[DFT (r2SCAN)] radium zinc iridium oxide (Ra₂ZnIrO₆) in Fm-3m: energy separation to the next valence band of the same spin = 0.00 eV
[DFT (r2SCAN)] intermetallic Hf₂V₃Ga₄ in P2₁/c: atomic volume = 16.2 Å³ per atom
[r²SCAN + spin-orbit coupling] Ba₂Zn₂As₂O in P6₃/mmc: valence-band spin-splitting energy = 0.00 meV, coefficient α of the SOC-induced valence-band spin splitting = 0.00 eV Å, spin splitting of the conduction band = 0.00 meV, linear spin-splitting coefficient of the conduction band = 0.00 eV Å
[DFT (r2SCAN)] intermetallic Pd₆Pt₂Al in C2/m: lightness (L*) = 85, CIELAB a* = 1, b* = 3, C* value in CIELAB color space = 3
[r²SCAN+U+rVV10 shifted to the HSE06 gap] potassium thallium tungsten chloride (KTl₂WCl₈) in P2/m: computed E_onset − Eg = 0.13 eV, photon energy hν at the 10 per micron onset of direct absorption = 1.52 eV, direct absorption coefficient at 589 nm = 9.5 per μm, η_max of an ideal 0.5 μm thick solar cell (direct transitions only) = 29.6 %
[r²SCAN+rVV10] Na2MnZr2Te6 in C2/m: formation energy per atom = -0.98 eV per atom
[DFT (r2SCAN)] intermetallic Ta₃W₂Mo₃ in Pmmm: Re(ε) at 633 nm = -3.6, ε″(633 nm) = 20
[DFT (r2SCAN)] intermetallic Ag₃Bi in P6₃/mmc: ⟨q_Bader⟩(Ag) = -0.03 e, ⟨q_Bader⟩(Bi) = 0.09 e
[DFT (r2SCAN)] intermetallic LaPd₂Ag in R-3m: reflectance at 450 nm = 46 %, reflectance at 550 nm = 47 %, reflectance at 633 nm = 48 %, reflectance at 650 nm = 49 %
[DFT (r2SCAN)] La2AgAu4Zn3 in P-4m2: average atomic basin volume of lanthanum from Bader analysis = 22.7 Å³, average atomic basin volume of silver from Bader analysis = 20.3 Å³, average atomic basin volume of gold from Bader analysis = 25.1 Å³, average atomic basin volume of zinc from Bader analysis = 15.0 Å³
[r²SCAN shifted to the HSE06 gap] LiBi(BO₃)₂ in R-3: long-wavelength refractive index = 1.99, high-frequency dielectric constant = 3.96, 589 nm refractive index = 2.07, Δn(λ → ∞) = 0.205, Δn at 589 nm = 0.253, νd = 15
[DFT (r2SCAN)] cesium rubidium gallium oxide (CsRb₂GaO₃) in C2/m: per-atom electron population of the occupied Cs(5p) states = 5.9, occupied Cs 5p band center relative to the valence band maximum = -7.67 eV, per-atom electron population of the occupied Rb(4p) states = 5.9, occupied Rb 4p band center relative to the valence band maximum = -10.27 eV, per-atom electron population of the occupied Ga(4s) states = 0.6, occupied Ga 4s band center relative to the valence band maximum = -5.31 eV